First-principles data

We ran r²SCAN+rVV10 on strontium samarium copper telluride (SrSmCuTe3) (Cmcm) and found that its nearest neighbours (Cu–Te) is 2.64 Å, its nearest neighbours (Sm–Te) is 3.09 Å and its nearest neighbours (Sr–Te) is 3.33 Å.
We ran r²SCAN+rVV10 on GdNaCs2At6 (Fm-3m) and found that its nearest neighbours (Gd–At) is 3.10 Å, its nearest neighbours (Na–At) is 3.13 Å and its nearest neighbours (Cs–At) is 4.41 Å.